{"formula": "amorphous InGaZnO4 of low density (5.53 g/cm³)", "case": "In atom (with a share of the trapped electrons; neighbours O at 2.06, 2.11 and 2.14 Å; nearest metal In at 2.87 Å; 2.76 Å from the defect) at an O vacancy (charge 0; the missing O was bonded to 3 In and 1 Ga; nearest metals In at 2.2 Å, Ga at 2.2 Å, In at 2.4 Å, In at 2.8 Å and In at 3.0 Å)", "xc": "DFT (r2SCAN)", "remark": "a learned potential made the glass", "defect-induced increase in the s-electron population of the atom's sphere": 0.11}